{"compound": "Sn3Si", "space_group": "P3m1", "system": "(11-20) surface, 6.6 Å film, hydrogen-capped", "method": "PBE", "theoretical smallest direct gap [eV]": 1.655}
{"compound": "1T-SnSe2", "method": "HSE06@PBE", "theoretical smallest direct gap [eV]": 1.465, "measured": "smallest direct gap = 1.62 eV (CdI2 type (C6), direct transition, optical absorption)"}